Simulation summary

formula	case	functional	remark	result
carbon-doped oxide (SiCOH) with two CH3 for every three Si (amorphous Si₂₇C₁₈O₄₅H₅₄ model)	reaction Si-O + H2S → Si-SH + H-O of one molecule with one Si-O bond, single typical site: bond length 1.62 Å, Si under attack with 4 O neighbors, departing O with 2 Si neighbors and a bond angle of 139°	r²SCAN+rVV10	the glass is a bond-switching model	change in zero-point energy on forming the prereaction complex from the gas-phase molecule and the empty glass 0.05 eV; ZPVE contribution to the reaction energy ΔE_r (w.r.t. the gas-phase reactant and guest-free glass) 0.13 eV
a-SiO_x with x = 1.5 (simulation cell: Si₄₄O₆₆)	reaction Si-O + HF → Si-F + H-O of one molecule with one Si-O bond, single site selected for low E_TS, d(Si–O) = 1.66 Å, θ(Si–O–Si) = 121°, attacked Si bonded to 3 O + 1 Si, leaving O to 2 Si	r²SCAN+rVV10	the glass is a bond-switching model	change in zero-point energy on forming the prereaction complex from the gas-phase molecule and the empty glass 0.07 eV; ZPVE contribution to the reaction energy ΔE_r (w.r.t. the gas-phase reactant and guest-free glass) 0.10 eV
amorphous Si4O5N2	reaction Si-N + NH3 → Si-NH2 + H-N of one molecule with one Si-N bond, at one 1.71 Å bond picked as typical, with the attacked Si bonded to 4 N, and the leaving N to 3 Si at angles of 113° and 129° to the bond	r²SCAN+rVV10	a learned potential made the glass; other bonds change too	change in zero-point energy on forming the prereaction complex from the gas-phase molecule and the empty glass 0.19 eV
hydrogenated amorphous silicon, with 10% H (modelled as H12Si108)	reaction Si-Si + HF → Si-F + H-Si of one molecule with one Si-Si bond, at one 2.45 Å bond picked for a low transition state, with the attacked Si bonded to 4 Si, and the leaving Si to 4 Si at angles of 102°, 114° and 118° to the bond	r²SCAN+rVV10	a learned potential made the glass; some cells of the glass have a lower form	change in zero-point energy on forming the prereaction complex from the gas-phase molecule and the empty glass 0.02 eV; ZPVE contribution to the reaction energy ΔE_r (w.r.t. the gas-phase reactant and guest-free glass) 0.03 eV
B/P co-doped amorphous silica (3 B and 2 P per 14 Si, Si₂₈B₆P₄O₇₅ supercell)	reaction Si-O + HF → Si-F + H-O of one molecule with one Si-O bond, single typical site: bond length 1.61 Å, Si under attack with 4 O neighbors, departing O with 2 Si neighbors and a bond angle of 150°	r²SCAN+rVV10	the glass is a bond-switching model	change in zero-point energy on forming the prereaction complex from the gas-phase molecule and the empty glass 0.07 eV; ZPE correction to the barrier measured from the separated reactants (free gas and empty glass) 0.02 eV; ZPVE contribution to the reaction energy ΔE_r (w.r.t. the gas-phase reactant and guest-free glass) 0.09 eV
a-SiCN:H with 21 at.% H (modeled as Si₄₆N₃₂C₂₆H₂₈)	reaction Si-N + H2O → Si-OH + H-N of one molecule with one Si-N bond, one representative 1.81 Å bond, attacked Si coordinated by 3 N and 1 C, leaving N by 3 Si at 113° and 121° to that bond	r²SCAN+rVV10	the glass is a bond-switching model; other bonds change too; this glass's gap and easiest reactions may be those of defects	change in zero-point energy on forming the prereaction complex from the gas-phase molecule and the empty glass 0.11 eV; ZPVE contribution to the reaction energy ΔE_r (w.r.t. the gas-phase reactant and guest-free glass) 0.16 eV
hydrogenated amorphous silicon carbonitride (SiCN:H) with 39% H (modelled as Si36N22C28H54)	reaction Si-CH3 + HBr → Si-Br + CH4 of one molecule with one Si-CH3 bond, at one 1.87 Å bond picked as typical, with the attacked Si bonded to 1 H and 3 C, and the leaving C to 3 H and 1 Si at angles of 105°, 113° and 114° to the bond	r²SCAN+rVV10	the glass is a bond-switching model	change in zero-point energy on forming the prereaction complex from the gas-phase molecule and the empty glass 0.04 eV; ZPE correction to the reaction energy (relative to the free gas and the empty glass, by-product removed to the gas phase) 0.07 eV
amorphous-phase GeO₂	reaction Ge-O + HF → Ge-F + H-O of one molecule with one Ge-O bond, at one 1.76 Å bond picked as typical, with the attacked Ge bonded to O at 1.74, O at 1.76, O at 1.76 and O at 1.77 Å, and the leaving O to 2 Ge at an angle of 126° to the bond	r²SCAN+rVV10	a learned potential made the glass	change in zero-point energy on forming the prereaction complex from the gas-phase molecule and the empty glass 0.08 eV
organosilicate glass (SiCOH) with one methyl group to three Si (modelled as Si30C10O55H30)	reaction Si-CH3 + HCl → Si-Cl + CH4 of one molecule with one Si-CH3 bond, at one 1.84 Å bond picked as typical, with the attacked Si bonded to 3 O and 1 C, and the leaving C to 3 H and 1 Si at angles of 107°, 113° and 114° to the bond	r²SCAN+rVV10	the glass is a bond-switching model	change in zero-point energy on forming the prereaction complex from the gas-phase molecule and the empty glass 0.04 eV; ZPE correction to the barrier measured from the separated reactants (free gas and empty glass) 0.06 eV; ZPE correction to the reaction energy (relative to the free gas and the empty glass, by-product removed to the gas phase) 0.07 eV
amorphous Sc2O3	reaction Sc-O + H2O → Sc-OH + H-O of one molecule with one Sc-O bond, at one 2.02 Å bond picked for a low transition state, with the attacked Sc bonded to 6 O, and the leaving O to 3 Sc at angles of 98° and 123° to the bond	r²SCAN+rVV10	a learned potential made the glass; other bonds change too	change in zero-point energy on forming the prereaction complex from the gas-phase molecule and the empty glass 0.05 eV
densified SiO₂ glass	reaction Si-O + H2O → Si-OH + H-O of one molecule with one Si-O bond, local geometry of one site selected for a low transition state: Si–O 1.65 Å, Si–O–Si 123°, 4 O nearest neighbours at the attacked Si, 2 Si at the leaving O	r²SCAN+rVV10	the glass is a bond-switching model	change in zero-point energy on forming the prereaction complex from the gas-phase molecule and the empty glass 0.13 eV; ZPE correction to the barrier measured from the separated reactants (free gas and empty glass) 0.00 eV; ZPVE contribution to the reaction energy ΔE_r (w.r.t. the gas-phase reactant and guest-free glass) 0.11 eV
amorphous-phase Si₂N₂O	reaction Si-O + H2 → Si-H + H-O of one molecule with one Si-O bond, attack at the Si of one SiO3N1 unit, 1.6 Å bond taken as typical, leaving O shared by 2 Si with a bridging angle of 145°	r²SCAN+rVV10	a learned potential made the glass	change in zero-point energy on forming the prereaction complex from the gas-phase molecule and the empty glass 0.09 eV
amorphous-phase InGaZnO₄	reaction In-O + H2O → In-OH + H-O of one molecule with one In-O bond, at one 2.09 Å bond picked as typical, with the attacked In bonded to 5 O, and the leaving O to 1 Ga, 1 Zn and 1 In at angles of 102° and 137° to the bond	r²SCAN+rVV10	a learned potential made the glass; other bonds change too	change in zero-point energy on forming the prereaction complex from the gas-phase molecule and the empty glass 0.12 eV
silicon-rich hydrogenated amorphous silicon nitride (SiN:H) with 13% H (modelled as Si52N56H16)	reaction Si-N + H2O → Si-OH + H-N of one molecule with one Si-N bond, at one 1.75 Å bond picked for a low transition state, with the attacked Si bonded to 3 N and 1 Si, and the leaving N to 1 H and 2 Si at angles of 109° and 123° to the bond	r²SCAN+rVV10	the glass is a bond-switching model	change in zero-point energy on forming the prereaction complex from the gas-phase molecule and the empty glass 0.06 eV
a-SiC:H with 42 at.% H (modeled as Si₄₀C₄₄H₆₀)	reaction Si-CH3 + H2 → Si-H + CH4 of one molecule with one Si-CH3 bond, at a representative 1.86 Å Si–C bond, with the attacked Si coordinated by 4 C, and the leaving C by 3 H and 1 Si at 107°, 113° and 114° to that bond	r²SCAN+rVV10	the glass is a bond-switching model	change in zero-point energy on forming the prereaction complex from the gas-phase molecule and the empty glass 0.08 eV; ZPE correction to the reaction energy (relative to the free gas and the empty glass, by-product removed to the gas phase) 0.17 eV
hydrogen-containing amorphous carbon (36 at.% H, cell formula C₉₆H₅₄)	reaction C=C + H2O → C(OH)-CH of one molecule with one C=C bond, at one 1.33 Å bond picked as typical, with the attacked C bonded to 3 C, and the double bond's other C to 3 C at angles of 108° and 125° to the bond	r²SCAN+rVV10	the glass is a bond-switching model	change in zero-point energy on forming the prereaction complex from the gas-phase molecule and the empty glass 0.08 eV; ZPVE contribution to the reaction energy ΔE_r (w.r.t. the gas-phase reactant and guest-free glass) 0.18 eV
H-containing amorphous SiBCN (8 at.% H, simulated as Si₂₈B₂₄N₅₄C₈H₁₀)	reaction B-N + HF → B-F + H-N of one molecule with one B-N bond, local environment of one typical 1.46 Å bond: 3 N around the attacked B, 1 B and 2 Si around the leaving N, whose remaining bonds make 81° and 83° with that bond	r²SCAN+rVV10	the glass is a bond-switching model; this glass's gap and easiest reactions may be those of defects	change in zero-point energy on forming the prereaction complex from the gas-phase molecule and the empty glass 0.07 eV
amorphous-phase Hf₂Si₂O₅N₂	reaction Hf-N + NH3 → Hf-NH2 + H-N of one molecule with one Hf-N bond, one site selected for low TS energy, d(Hf–N) = 2.06 Å, attacked Hf with 3 O and 2 N neighbors, leaving N with 4 Hf, ∠Hf–N–Hf = 94°, 103°, 136° from the attacked bond	r²SCAN+rVV10	a learned potential made the glass	change in zero-point energy on forming the prereaction complex from the gas-phase molecule and the empty glass 0.13 eV
phosphosilicate glass (PSG) with P:Si = 1:8 (Si₃₂P₄O₇₄ model)	reaction Si-O + NH3 → Si-NH2 + H-O of one molecule with one Si-O bond, at one 1.63 Å bond picked for a low transition state and for a low product, with the attacked Si bonded to 4 O, and the leaving O to 1 P and 1 Si at an angle of 155° to the bond	r²SCAN+rVV10	the glass is a bond-switching model	change in zero-point energy on forming the prereaction complex from the gas-phase molecule and the empty glass 0.15 eV; ZPVE contribution to the reaction energy ΔE_r (w.r.t. the gas-phase reactant and guest-free glass) 0.07 eV
Si₃₆O₇₅H₆ model of amorphous SiO₂ with a 1:6 OH-to-Si ratio	reaction Si-O + H2 → Si-H + H-O of one molecule with one Si-O bond, site selected for a low-lying product state, Si–O distance 1.63 Å, first shell of 4 O for the attacked Si and 2 Si for the leaving O, Si–O–Si = 125°	r²SCAN+rVV10	the glass is a bond-switching model	change in zero-point energy on forming the prereaction complex from the gas-phase molecule and the empty glass 0.14 eV; ZPE correction to the barrier measured from the separated reactants (free gas and empty glass) 0.14 eV; ZPVE contribution to the reaction energy ΔE_r (w.r.t. the gas-phase reactant and guest-free glass) 0.24 eV
fluorinated silicate glass (SiOF) containing 7 at.% F (Si₃₆F₈O₆₈ cell)	reaction Si-O + NH3 → Si-NH2 + H-O of one molecule with one Si-O bond, single typical site: bond length 1.62 Å, Si under attack with 4 O neighbors, departing O with 2 Si neighbors and a bond angle of 150°	r²SCAN+rVV10	the glass is a bond-switching model	change in zero-point energy on forming the prereaction complex from the gas-phase molecule and the empty glass 0.07 eV; ZPE correction to the barrier measured from the separated reactants (free gas and empty glass) 0.07 eV; ZPVE contribution to the reaction energy ΔE_r (w.r.t. the gas-phase reactant and guest-free glass) 0.10 eV